Simulation summary

PET-MAD-S 1.6 (machine-learned potential) gives Ti2Si2TeSe [No. 99] (remark: doubtful: it relaxed to a cell whose proportions differ from the given one's by over 8%) a shear modulus (Hill average) of 40.76 GPa, a Young's modulus (Hill average) of 95.79 GPa, an elastic constant C11 of 197.6 GPa, an elastic constant C12 of 65.00 GPa, an elastic constant C13 of 21.94 GPa and an elastic constant C33 of 27.36 GPa.
SOGGA gives Ti5Ir [No. 65] a volume of 15.6 Å³/atom.